Computed values

bare TiN(100) surface, surface N atom (bonded to 5 Ti, and to Hf of the adsorbate; 0.1 Å above the adsorbate-free surface's top heavy atom) beside the adsorbed product of the step Hf(NMe2)4 → Hf(NMe2)3* + NMe2*, coverage 0.86 × 10¹⁴ cm⁻² by r²SCAN ΔSCF on r²SCAN+rVV10 geometries (remark: its lab check passed, but had no case like this; the program warned about the relaxation's electronic state; the product may have lower forms) -> binding energy of the N 1s photoemission line (zero at the Fermi level, calibrated using one measured line) 397.51 eV, ΔEB(N 1s) relative to the substrate line 0.29 eV, initial-state part of BE(N 1s) − BE(substrate N 1s) 0.24 eV, final-state contribution to the N 1s core-level shift relative to the substrate peak 0.05 eV
bare Ru(0001), N atom (in C4H10NSi; bonded to 2 C and Si, and to Ru of the surface) of reacted SiH3(NEt2) (split into C4H10NSi (on Ru) and 3 × H (on Ru)), coverage 0.99 per nm² by RPBE ΔSCF on r²SCAN+rVV10 geometries (remark: its lab check passed, but had no case like this; other products may be lower) -> binding energy of the N 1s photoemission line (zero at the Fermi level, calibrated using one measured line) 398.56 eV
gaseous pyrrolidine, N atom (bonded to H and 2 C), isolated gas-phase molecule by RPBE ΔSCF on r²SCAN+rVV10 geometries -> nitrogen 1s ionisation energy referred to the vacuum level and calibrated against one measured line 404.51 eV, N 1s CLS relative to N coordinated to 3 H in an isolated NH₃ molecule -1.01 eV
bilayer of a-HfO₂ on top of a-In₂O₃, added N atom (bonded to 2 O at 1.40 Å and 1 Hf at 2.05 Å; 0.8 Å into the amorphous In2O3 from the interface) at an O vacancy with added NH (charge +4; 1.3 Å into the amorphous In2O3 from the interface) in a stack by PBEsol ΔSCF on HSE06 geometries (remark: atoms' shifts narrowly missed their lab check; one small model of the interface; includes a wider rearrangement of the stack; atoms move off their sites; the passivant doesn't stay bonded at the defect) -> N 1s binding energy relative to the valence band maximum of amorphous In₂O₃, calibrated to one measured peak 399.24 eV
OH-terminated α-cristobalite SiO₂(101) bearing 4.9 single Si–OH groups per square nanometer, N atom (in C6H16MoN3; bonded to H and Mo; accepting an H bond from O) of the adsorbed product of the step O-Mo(NtBu)2(NMe2)* → O-Mo(NtBu)(NMe2)(NH)* + Me2C=CH2 (earlier: Mo(NtBu)2(NMe2)2 binds at O-H and loses NMe2 as HNMe2), coverage 0.61 × 10¹⁴ cm⁻² by PBEsol ΔSCF on r²SCAN+rVV10 geometries (remark: its lab check passed, but had no case like this; the product may have lower forms) -> N 1s core ionization energy (relative to the vacuum level of the surface with no adsorbate, calibrated using one experimental peak) 402.98 eV
gaseous benzotriazole, N atom (bonded to 2 N), isolated gas-phase molecule by HSE06 ΔSCF on r²SCAN+rVV10 geometries -> nitrogen 1s ionisation energy referred to the vacuum level and calibrated against one measured line 406.30 eV, N 1s CLS relative to N coordinated to 3 H in an isolated NH₃ molecule 0.78 eV
gaseous aminotrimethylsilane (SiMe3(NH2)), N atom (bonded to 2 H and Si), isolated molecule by HSE06 ΔSCF on r²SCAN+rVV10 geometries -> nitrogen 1s ionisation energy referred to the vacuum level and calibrated against one measured line 404.09 eV, N 1s CLS relative to N coordinated to 3 H in an isolated NH₃ molecule -1.43 eV
Si₃N₄ (amorphous, 4.3 NH₂ + 4.3 NH per nm²), surface N atom (bonded to 2 H and Si, and to Cl of the adsorbate; donating an H bond to N; 0.8 Å below the adsorbate-free surface's top heavy atom) beside intact adsorbed ClF3, coverage 0.86 × 10¹⁴ cm⁻² by r²SCAN ΔSCF on r²SCAN+rVV10 geometries (remark: its lab check passed, but had no case like this; one small patch, and a learned potential made the glass; the surface is metastable, as it has a lower form; at best metastable, as a reacted form is lower) -> N 1s core ionization energy (relative to the vacuum level of the surface with no adsorbate, calibrated using one experimental peak) 403.56 eV, ΔEB(N 1s) relative to the substrate line 2.54 eV, initial-state part of BE(N 1s) − BE(substrate N 1s) 2.53 eV, final-state contribution to the N 1s core-level shift relative to the substrate peak 0.01 eV
amorphous ZrO2 between TiN(001) electrodes, mean line of the regular N atoms inside the electrode in a stack by LAK ΔSCF on r²SCAN geometries (remark: one small model of the interface; the stack has a lower, rebuilt form) -> nitrogen 1s photoelectron binding energy Eb below the Fermi level, calibrated to one experimental reference line 397.09 eV
TiN(001)/monoclinic HfO₂(010)/TiN(001) capacitor with excess oxygen (3.7 atoms/nm²), N atom (bonded to 4 Ti at 1.94 to 2.32 Å and 1 La at 2.34 Å; bonded to the added La; in the electrode's outer plane) at La on Ti's site (0.5 Å outside the electrode's outer plane) in a stack by r²SCAN ΔSCF (remark: atoms' shifts narrowly missed their lab check; one small model of the interface) -> nitrogen 1s photoelectron binding energy Eb below the Fermi level, calibrated to one experimental reference line 396.07 eV, N 1s XPS chemical shift from the mean line of the electrode interior in the defect-free stack -1.09 eV
hydrogen-passivated Si₀.₅Ge₀.₅(100)-2×1 surface (one H on each dimer atom), N atom (in C9H24HfN3; bonded to 2 C and Hf; one of 3 alike) of the adsorbed product of the step Si-H* + Hf(NEtMe)4 → Si-Hf(NEtMe)3* + HNEtMe, coverage 0.82 × 10¹⁴ cm⁻² by PBEsol ΔSCF on r²SCAN+rVV10 geometries (remark: its lab check passed, but had no case like this; one random arrangement of the alloy; the product may have lower forms) -> N 1s core ionization energy (relative to the vacuum level of the surface with no adsorbate, calibrated using one experimental peak) 402.87 eV
hydroxylated monoclinic HfO2(-111), with 2.3 terminal OH and 2.3 bridging OH per nm², N atom (bonded to 2 C and Si, and to Hf of the surface) of intact adsorbed SiH(NMe2)3, coverage 0.76 per nm² by HSE06 ΔSCF on r²SCAN+rVV10 geometries (remark: its lab check passed, but had no case like this) -> N 1s core ionization energy (relative to the vacuum level of the surface with no adsorbate, calibrated using one experimental peak) 404.17 eV
bilayer of a-Al₂O₃ on top of a-InGaZnO₄, added N atom (bonded to 1 O at 1.54 Å, 1 Al at 1.87 Å, 1 Ga at 2.05 Å and 1 In at 2.26 Å; at the interface) at an O vacancy with added NH (charge +2; 1.4 Å into the amorphous InGaZnO4 from the interface) in a stack by PBEsol ΔSCF on HSE06 geometries (remark: atoms' shifts narrowly missed their lab check; one small model of the interface; includes a wider rearrangement of the stack; the passivant doesn't stay bonded at the defect; a final state kept from drawing electrons into an empty level) -> N 1s binding energy relative to the valence band maximum of amorphous InGaZnO₄, calibrated to one measured peak 397.64 eV
bare NiAl(110), N atom (bonded to H, and to 2 Al and Ni of the surface) of intact adsorbed NH, coverage 1.08 per nm² by RPBE ΔSCF on r²SCAN+rVV10 geometries (remark: its lab check passed, but had no case like this) -> binding energy of the N 1s photoemission line (zero at the Fermi level, calibrated using one measured line) 396.84 eV
CoSi₂(111) (bare, Si-Co-Si termination), N atom (in C6H18N3Si; bonded to 2 C and Si) of reacted SiH(NMe2)3 (split into C6H18N3Si (on Co and Si) and H (on Co)), coverage 0.91 × 10¹⁴ cm⁻² by PBEsol ΔSCF on r²SCAN+rVV10 geometries (remark: its lab check passed, but had no case like this; other products may be lower; the hole is probably overscreened in this small cell) -> binding energy of the N 1s photoemission line (zero at the Fermi level, calibrated using one measured line) 399.11 eV
AlN(101̄0) surface with every topmost Al capped by one NH₂ and every topmost N by one H, surface N atom (bonded to 2 H and Al, and to Al of the adsorbate; donating an H bond to N; level with the adsorbate-free surface's top heavy atom) beside the adsorbed product of the step N-H* + N-AlEt2* → (N)2AlEt* + C2H6 (earlier: AlEt3 monomer binds at N-H and loses Et as C2H6), coverage 1.08 × 10¹⁴ cm⁻² by PBEsol ΔSCF on r²SCAN+rVV10 geometries (remark: its lab check passed, but had no case like this; the product may have lower forms) -> N 1s core ionization energy (relative to the vacuum level of the surface with no adsorbate, calibrated using one experimental peak) 402.81 eV, ΔEB(N 1s) relative to the substrate line 1.87 eV
non-crystalline Al₂O₃ carrying 7.2 OH per nm² of surface, N atom (bonded to 2 C and Si, and to Al of the surface) of intact adsorbed SiH(NMe2)3, coverage 0.90 × 10¹⁴ cm⁻² by r²SCAN ΔSCF on r²SCAN+rVV10 geometries (remark: its lab check passed, but had no case like this; one small patch, and a learned potential made the glass; the surface is metastable, as it has a lower form) -> N 1s core ionization energy (relative to the vacuum level of the surface with no adsorbate, calibrated using one experimental peak) 404.98 eV
bare monoclinic ZrO2(-111), N atom (in C6H18N3Zr; bonded to 2 C and Zr, and to Zr of the surface; N-C 1.46 to 1.47 Å, N-Zr 2.22 Å, N-surface Zr 2.37 Å) of reacted Zr(NMe2)4 (split into C6H18N3Zr (on O and Zr) and C2H6N (on Zr)), coverage 0.75 per nm² by r²SCAN ΔSCF on r²SCAN+rVV10 geometries (remark: its lab check passed, but had no case like this; other products may be lower) -> N 1s core ionization energy (relative to the vacuum level of the surface with no adsorbate, calibrated using one experimental peak) 402.83 eV
gaseous (diisopropylamino)silane (SiH3(NiPr2)), N atom (bonded to 2 C and Si), isolated gas-phase molecule by r²SCAN ΔSCF on r²SCAN+rVV10 geometries -> nitrogen 1s ionisation energy referred to the vacuum level and calibrated against one measured line 403.63 eV, N 1s CLS relative to N coordinated to 3 H in an isolated NH₃ molecule -1.89 eV, N 1s CLS in the initial-state approximation, relative to N bonded to 3 H in an isolated NH₃ molecule -0.01 eV, N 1s BE shift due to final-state effects, referenced to N with 3 bonded H neighbors in NH₃ vapor -1.88 eV
bare (101) surface of anatase TiO₂, N atom (in C2H6N; bonded to 2 C, and to Ti of the surface) of the adsorbed product of the step SiMe3(NMe2) → SiMe3* + NMe2*, coverage 0.86 × 10¹⁴ cm⁻² by PBEsol ΔSCF on r²SCAN+rVV10 geometries (remark: its lab check passed, but had no case like this; the product may have lower forms) -> N 1s core ionization energy (relative to the vacuum level of the surface with no adsorbate, calibrated using one experimental peak) 403.22 eV
bare RuAl(110) surface, N atom (bonded to H and 2 C, and to Al of the surface) of intact adsorbed pyrrole, coverage 1.00 × 10¹⁴ cm⁻² by RPBE ΔSCF on r²SCAN+rVV10 geometries (remark: its lab check passed, but had no case like this) -> binding energy of the N 1s photoemission line (zero at the Fermi level, calibrated using one measured line) 399.64 eV
(111) surface of iridium with 25% of its fcc hollows occupied by oxygen in a 2×2 superstructure, N atom (bonded to 2 C and Ta; N-C 1.45 to 1.46 Å, N-Ta 2.04 Å; one of 2 alike) of intact adsorbed Ta(NMe2)5, coverage 0.98 × 10¹⁴ cm⁻² by RPBE ΔSCF on r²SCAN+rVV10 geometries (remark: its lab check passed, but had no case like this; at best metastable, as a reacted form is lower; the hole is probably overscreened in this small cell) -> binding energy of the N 1s photoemission line (zero at the Fermi level, calibrated using one measured line) 397.75 eV
bare MgO(100) surface, N atom (in C2H6N; bonded to 2 C, and to Mg of the surface) of the adsorbed product of the step SiMe3(NMe2) → SiMe3* + NMe2*, coverage 0.71 × 10¹⁴ cm⁻² by HSE06 ΔSCF on r²SCAN+rVV10 geometries (remark: its lab check passed, but had no case like this; the product may have lower forms) -> N 1s core ionization energy (relative to the vacuum level of the surface with no adsorbate, calibrated using one experimental peak) 400.40 eV
bare Co(0001), N atom (bonded to 2 H and C, and to Co of the surface) of intact adsorbed aniline, coverage 1.19 per nm² by RPBE ΔSCF on r²SCAN+rVV10 geometries (remark: its lab check passed, but had no case like this) -> binding energy of the N 1s photoemission line (zero at the Fermi level, calibrated using one measured line) 400.37 eV